Calculated properties

| Crystal | Symmetry | Functional | ΔE_f [eV/atom] |
|---|---|---|---|
| zircon-type ScVO4 | I41/amd | PBEsol | -2.98 |
| Rb4SnPb3Br12 | I4/m, tetragonal | HSE06 | -1.39 |